Computed values

Pb5SnZnSe7 (R3m), at 3 GPa
functional: SOGGA11
cell volume per atom: 25 Å³ per atom

ordered Zr0.5Hf0.5O2 (R-3m)
functional: DFT (PBEsol)
cell volume per atom: 11 Å³ per atom

TaW4Cr4 intermetallic (I4/mmm), at 3 GPa
functional: DFT (PBEsol)
cell volume per atom: 14 Å³ per atom

Hf2Se3 (R-3)
functional: DFT (PBEsol)
cell volume per atom: 22 Å³ per atom

C14H24Ge2 (C2/m), at 2 GPa
functional: HSE06+D3
cell volume per atom: 9 Å³ per atom

thallium silver hydride Tl3AgH4 (Imm2)
functional: DFT (PBEsol)
cell volume per atom: 16 Å³ per atom

SiTe2 (I4/mcm)
functional: r2SCAN meta-GGA
cell volume per atom: 27 Å³ per atom

Al2GaB2Sb5 (R3m), R3m order with 40% unlike pairs
functional: PET-OMAD-S (machine-learned potential)
cell volume per atom: 24 Å³ per atom

Ag3SiTe4 (I-42m)
functional: PET-OMat-S (machine-learned potential)
cell volume per atom: 31 Å³ per atom

epsilon1-Cu3Ge (Pmmn), +1.6% uniaxial strain along [010]
functional: MACE-MPA-0 (machine-learned potential)
cell volume per atom: 13 Å³ per atom

Ni6AgAu intermetallic (P4/mmm), spins ferromagnetic
functional: HSE06 hybrid DFT
remark: doubtful: the cell isn't fully relaxed
cell volume per atom: 13 Å³ per atom

K4Pt2Te3Se (Cm), +1.6% biaxial strain in the (100) plane
functional: MACE-MPA-0 (machine-learned potential)
cell volume per atom: 33 Å³ per atom

sodium bismuth sulfide NaBiS2 (I41/amd), +1% uniaxial strain along [110]
functional: r2SCAN meta-GGA
cell volume per atom: 23 Å³ per atom

BiSc8SbTe6 (Fmm2)
functional: DFT (PBEsol)
cell volume per atom: 25 Å³ per atom

Ga4Al4TeSe7 (P3m1)
functional: rev-vdW-DF2
cell volume per atom: 26 Å³ per atom

TiSb3P (Pm)
functional: HSE06 hybrid DFT
cell volume per atom: 24 Å³ per atom